First-principles data

formula & space group & system & functional & total spin population on the B atoms [electrons] & total spin population on the C atoms [electrons] & total spin population on the N atoms [electrons] \\
\hline
BN & F-43m & C on B's site next to a vacancy of B, charge -1, spin 1/2, about Cs symmetry & PBEsol on HSE06 geometries & 0.02 & 0.00 & 0.98 \\